[PBEsol ΔSCF on r²SCAN+rVV10 geometries] α-quartz SiO2(10-10) with 7.6 vicinal ≡Si-OH per nm², surface O atom (bonded to Si, and to W of the adsorbate; 0.1 Å above the adsorbate-free surface's top heavy atom) beside the adsorbed product of the step O-H* + WF6 → O-WF5* + HF, coverage 0.76 per nm² (remark: its lab check passed, but had no case like this; the product may have lower forms): O 1s core ionization energy (relative to the vacuum level of the surface with no adsorbate, calibrated using one experimental peak) = 538.53 eV, O 1s CLS relative to the substrate component = 0.45 eV
[r²SCAN ΔSCF on r²SCAN+rVV10 geometries] pristine (-111) facet of m-HfO2, O atom (in C3H5O2; bonded to C, and to Hf of the surface; one of 2 alike) of reacted EtCOOH (split into C3H5O2 (on Hf) and H (on O)), coverage 0.76 per nm² (remark: its lab check passed, but had no case like this; other products may be lower): O 1s core ionization energy (relative to the vacuum level of the surface with no adsorbate, calibrated using one experimental peak) = 537.17 eV, O 1s CLS relative to the substrate component = 1.68 eV, initial-state component of the O 1s binding energy shift with respect to the substrate line = 0.60 eV, ΔBE_final(O 1s) vs. substrate peak = 1.08 eV
[HSE06 ΔSCF on r²SCAN+rVV10 geometries] pristine (-111) facet of m-ZrO2, O atom (in C3H7O; bonded to C, and to Zr of the surface) of reacted Ti(OiPr)4 (split into C9H21O3Ti (on O and Zr) and C3H7O (on Zr)), coverage 0.56 per nm² (remark: its lab check passed, but had no case like this; other products may be lower): O 1s core ionization energy (relative to the vacuum level of the surface with no adsorbate, calibrated using one experimental peak) = 535.17 eV, O 1s CLS relative to the substrate component = -0.01 eV